Computed values

Within r2SCAN, ZrTi2Ni2Pd2As4 (Pm, monoclinic) is found to have a 4d-projected electron count per Pd site in the occupied bands of 9.2, a normalized first moment of the occupied Pd 4d projected density of states about EF of -3.74 eV, a 4s-projected electron count per As site in the occupied bands of 1.6, a normalized first moment of the occupied As 4s projected density of states about EF of -12.16 eV, a 4p-projected electron count per As site in the occupied bands of 3.8 and a normalized first moment of the occupied As 4p projected density of states about EF of -4.29 eV.
KGaZrBr6 (P-31c, trigonal) was studied in r²SCAN+rVV10, where its nearest-neighbour Zr–Br distance equals 2.64 angstrom, its nearest-neighbour Ga–Br distance equals 3.02 angstrom and its nearest-neighbour K–Br distance equals 3.22 angstrom.